DFT results

AMSET without the carriers' screening of phonons (r2SCAN's bands fitted to HSE06's, with spin-orbit coupling) predicts that MgSb2Te4 in R-3m (temperature: 300, bands: hse06, carriers: electrons, doping: 19) has an electron mobility at 300 K (AMSET) of 137 cm²/(V s), an AMSET electron mobility along the second-best axis at 300 K of 200 cm²/(V s), a Fröhlich scattering fraction for electrons in the impurity-free crystal at 300 K of 96 %, a Fröhlich scattering rate for electrons in the pristine material at 300 K of 46.3 per ps, an AMSET carrier mobility at an n-type doping level of 10¹⁹ cm⁻³ and T = 300 K of 105 cm²/(V s) and an electrical conductivity σ calculated with AMSET for 10¹⁹ cm⁻³ electron doping at 300 K of 169 S/cm.